DFT results

| compound | symmetry | theory | permittivity at 633 nm (ε1) | permittivity at 633 nm (ε2) |
|---|---|---|---|---|
| Pt4Pd5 | #139 | DFT (r2SCAN) | -23 | 17 |
| ScIr2Sn2 | Pmmn | DFT (r2SCAN) | 5.0 | 18 |